DFT results

adsorbate-free MgO(100), ordered monolayer of the carboxylic acid C5H10O2 (R-COOH → RCOO* + H*, R = butyl, H* on a surface anion), Γ = 3.25 molecules nm⁻², 2/cell
functional: BEEF-vdW on rev-vdW-DF2 geometries
remark: not checked against measurements
reaction energy per molecule relative to the uncoated surface and gas-phase molecules (negative = favorable): -1.41 eV